Computed values

We ran DFT (r2SCAN) on monoclinic Ti8Nb4Ge8H [Pm, monoclinic] (non-spin-polarized) and found that its calculated density is 6.83 g/cc, its E_coh is 5.28 eV/atom and its N(EF) is 0.323 per eV per atom.
We ran r²SCAN+rVV10 on a monoclinic Hf2TiO6(310) slab [P21/c, monoclinic] and found that its surface energy γ is 1.57 J m⁻².
We ran DFT (r2SCAN) on an orthorhombic Cu3NiO6(021) slab [Cmmm, orthorhombic] and found that its vacuum work function is 6.36 eV.
When a trigonal Mo2Zn9Ga3(0001) slab [P-3m1, trigonal] is calculated with DFT (r2SCAN), the surface energy γ is 1.42 J m⁻².